Simulation summary

We ran vdW-DF3-opt2 on an ultrathin sheet of TiZr2Se6 [#162] (thickness 1 layer) (remark: doubtful: the gap is so narrow that the bands may be crossed or inverted) and found that its theoretical Eg (direct) is 0.552 eV.
When Sn2Pb3Se2Te3 [#160] is calculated with r2SCAN, the theoretical energy gap is 0.48 eV.
When Sn2Ti3N5 (100) [#12] (film thickness 5.0 Å) is calculated with r2SCAN, the DOS within ~0.2 eV of EF is 0.195 states/eV per atom.
We ran LDA on Sc2S3 (001) [#70] (film thickness 5.5 Å) and found that its electron affinity (EA) is 4.10 eV.
We ran r2SCAN on SnAu2Ba2As (11-20) [#187] (film thickness 9.2 Å) and found that its mean nearest-neighbour distance is 2.826 Å, its z_max − z_min of the slab's atomic positions is 7.608 Å and its minimum distance between any two atoms is 2.512 Å.
We ran HSE06 on Au2Nb (001) [#139] (film thickness 12.1 Å) and found that its theoretical energy gap is 0.00 eV.
We ran rVV10 on Pt5S4Se3Te3 [#156] and found that its DOS within ~0.4 eV of EF is 0.317 states/eV per atom.
We ran PBEsol on the (110) surface of InHBr [C2/m] (12.7 Å film) (remark: doubtful: the cells may differ in a second way, such as a distortion that only some of them made, so their differences needn't come from the stated change) and found that its electron affinity (EA) is 3.21 eV.
When IrV2C [#160] is calculated with r²SCAN+D3(BJ)-ATM+SOC (remark: doubtful: it includes the strain energy of another functional's geometry), the ΔEf is -0.63 eV per atom.
When the Va_F^× defect in MnKF2Cl2 [#12] (24 atoms per supercell, pure elements as reference) is calculated with r2SCAN (remark: not the ground state), the energy of formation is 3.32 eV.
We ran HSE06 on a neutral Cu vacancy in Cu2MnZrS4 [Fmm2] (32-atom cell) and found that its theoretical E_LUMO − E_HOMO is 0.000 eV.
We ran PBEsol on Hf5CN4 (100) [#12] (film thickness 9.2 Å) and found that its E_surf is 2.84 J m⁻².
When PdBaCl4 [#60] is calculated with PBEsol, the theoretical E_LUMO − E_HOMO is 1.343 eV.
We ran HSE06 on the In_Ga defect in Ga2S2Te [#109] (substitution level 1/12) and found that its lattice parameter a is 7.203 Å, its c is 10.36 Å, its ⟨d⟩ from the doped site to its 4 NNs is 2.562 Å and its volumetric strain based on volume per atom is 1.871 %.
When the (10-10) surface of La6In2Sb [P-62m] (15.1 Å film) is calculated with PBEsol, the E_surf is 0.95 J m⁻².
We ran r²SCAN+SOC on the (0001) surface of Y4Ir2Pd [R-3m] (15.6 Å film) and found that its DOS within ~0.2 eV of EF is 0.585 states/eV per atom.
We ran HSE06 on a (10-10) thin film of Sn4AuCo (film thickness ~8 Å, {211}-oriented with respect to the parent cubic axes, Sb in place of the outermost Sn) (remark: doubtful: a label or description may not fit the structure that was computed) and found that its work function Φ is 4.50 eV.
We ran PBEsol on the Pt_i^× defect in Pt4Ti3Si4 [#12] (33 atoms per supercell, pure elements as reference) and found that its energy of formation is 1.08 eV.
We ran r2SCAN on the Cu_i^× defect in Tl2LaP2S7 [#12] (24 atoms per supercell, pure elements as reference) and found that its energy of formation is 1.55 eV.
When the Al_Si defect (site 4 of 5) in Sn5Ge2Si5 [#6] (20% Al doping) is calculated with PBEsol, the DOS within ~0.4 eV of EF is 0.185 states/eV per atom.
When AuRhSr2N [#123] is calculated with PET-OMat-S (machine-learned potential), the Voigt–Reuss–Hill shear modulus is 33.60 GPa, the VRH-averaged elastic modulus E is 86.21 GPa, the elastic constant C11 is 103.4 GPa, the elastic constant C12 is 23.39 GPa, the elastic constant C13 is 32.53 GPa and the elastic constant C33 is 269.2 GPa.
We ran PBEsol on the Va_Cs^× defect (10-fold site) in PdCs3H5 [#127] (36 atoms per supercell, pure elements as reference) and found that its energy of formation is 2.80 eV.
We ran PBEsol on Sc4S [R-3m] and found that its bulk elastic modulus is 65 GPa.
When UOS (100) [#129] (film thickness 3.7 Å) is calculated with PBEsol+SOC, the E_surf is 0.61 J m⁻².
When the Sr_K defect in ZnNaK2F6 [#87] (substitution level 1/6) is calculated with PBEsol, the lattice parameter a is 5.865 Å, the c is 8.257 Å, the ⟨d⟩ from the doped site to its 12 NNs is 2.828 Å and the volumetric strain based on volume per atom is -0.344 %.
When AuK5Cl4 (100) [#12] (film thickness 12.9 Å) is calculated with HSE12s+SOC (remark: doubtful: it includes the strain energy of another functional's geometry), the E_surf is 0.29 J m⁻².
We ran PBEsol+DMFT on Co2MgB2 (100) [#139] (film thickness 5.1 Å) and found that its theoretical energy gap is 0.00 eV.
When Sn4Ir3 (10-11) [#166] (film thickness 7.1 Å) is calculated with PBEsol, the E_surf is 1.09 J m⁻².
We ran PBEsol on Ni5Ta (100) [#12] (film thickness 3.8 Å) and found that its theoretical energy gap is 0.00 eV.
When NbLaCaBaO6 [#8] is calculated with r2SCAN, the mean atomic volume is 15.2 A^3/atom.
When the Ag_i^× defect in Ag4SrGe2 [#10] (28 atoms per supercell, pure elements as reference) is calculated with HSE06 (remark: doubtful: it includes the strain energy of another functional's geometry), the energy of formation is 1.74 eV.
When In2Y6C [#225] is calculated with HSE06 (remark: doubtful: it includes the strain energy of another functional's geometry), the ΔEf is -0.55 eV per atom.